{"formula": "TiCuGe", "sg": "Pnma", "xc": "r2SCAN meta-GGA", "D_calc [g/cc]": 7.09, "energy relative to competing phases [meV/atom]": 22, "cohesion energy [eV atom⁻¹]": 4.61, "N(E_F) [per eV per atom]": 0.59}
{"formula": "Ca3Nd2Ir3O12", "sg": "P-62m", "xc": "GGA-PBE", "D_calc [g/cc]": 7.61, "energy relative to competing phases [meV/atom]": 4, "N(E_F) [per eV per atom]": 0.31}
{"formula": "NaRu2P2", "sg": "I4/mmm", "xc": "r2SCAN meta-GGA", "D_calc [g/cc]": 6.15, "energy relative to competing phases [meV/atom]": -39, "cohesion energy [eV atom⁻¹]": 4.79, "N(E_F) [per eV per atom]": 0.47}
{"formula": "CsZnSb", "sg": "P63/mmc", "xc": "GGA-PBE", "D_calc [g/cc]": 4.70, "energy relative to competing phases [meV/atom]": -85, "cohesion energy [eV atom⁻¹]": 1.90}